DFT results

ωB97M-V/C-PCM//B3LYP-D4 with no outer waters gives the solution-phase equilibrium C₆H₁₈N₄ + [Cu(H₂O)₆]²⁺ ⇌ [Cu(C₆H₁₈N₄)(H₂O)]²⁺ + 5 H₂O (solvent: water) (ligand, in any protonation state: triethylenetetramine) (remark: the same calculation in ωB97M-V/SMD missed its lab check) a log10 of the stability constant at 25 °C of 41.5.

ωB97M-V/SMD//B3LYP-D4 with no outer waters predicts that the aqueous equilibrium [Cr(H3SiO4)(H2O)5]²⁺ + H3SiO4⁻ ⇌ [Cr(H3SiO4)2(H2O)4]⁺ + H2O (ligand, in any protonation state: silicate) (remark: this method missed its lab check; the method's mean absolute error on like measurements is 9.3 log units) has a log10 of the stability constant at 25 °C of 18.1 and a standard reaction free energy ΔG° at 25 °C of -103.2 kJ mol⁻¹.

LC-ωPBE-D3(BJ)/SMD//B3LYP-D4 with no outer waters gives [Ce(H₂O)₈]³⁺(aq) + CHO₂⁻(aq) ⇌ [Ce(CHO₂)(H₂O)₇]²⁺(aq) + H₂O (ligand, in any protonation state: formate) (remark: the same calculation in ωB97M-V/SMD missed its lab check; the method's mean absolute error on like measurements is 10.4 log units) a log10 of the stability constant at 25 °C of 5.6.